DFT results

formula; case; theory; remark; mean rate of pure mass-difference scattering of phonons by defects at 2 THz [ns⁻¹]; mean rate of pure mass-difference scattering of phonons by defects at 3 THz [ns⁻¹]; mean rate of pure mass-difference scattering of phonons by defects at 4 THz [ns⁻¹]; mean rate of pure mass-difference scattering of phonons by defects at 6 THz [ns⁻¹]; mean rate of pure mass-difference scattering of phonons by defects at 8 THz [ns⁻¹]; mean rate of pure mass-difference scattering of phonons by defects at 12 THz [ns⁻¹]
AlN (aluminum nitride); iridium replacing aluminum (IrAl), q = -1, S = 3/2, without phonon–carrier scattering, n_def = 1×10²⁰ cm⁻³; HSE06 (partly with r2SCAN force constants) + T-matrix and Boltzmann transport; "the same calculation in r2SCAN missed its lab check on dopants that give free carriers; leaves out scattering by the defect's spin or reorientation"; 8.5; 170; 510; 84; 58; 76